We ran a learned potential, which relaxed it where DFT didn't on MgCl2O8 (C2/c) and found that its volume after relaxation with a machine-learning potential only is 12.87 Å3/atom, its formation energy from geometry optimization with a machine learning interatomic potential alone is -0.567 eV atom⁻¹ and its energy above hull (E_hull) from relaxation with only a machine learning interatomic potential is 82 meV per atom.
When K2PbPdF6 (Fm-3m, No. 225) is calculated with r²SCAN, the site magnetic moment (max.) is 1.37 Bohr magnetons, the magnetization is 0.00 T and the min(E_non-FM) − EFM is -31 meV per magnetic atom.
We ran GGA-PBE on K2PdTe (P63/mmc, No. 194) and found that its crystal density is 4.17 g/cm3, its decomposition energy (negative if stable) is 222 meV per atom, its E_coh is 2.52 eV atom⁻¹ and its N(EF) is 0.04 per eV per atom.
When CuFeTeS (I212121) is calculated with r²SCAN, the crystal density is 5.34 g/cm3 and the E_coh is 3.73 eV atom⁻¹.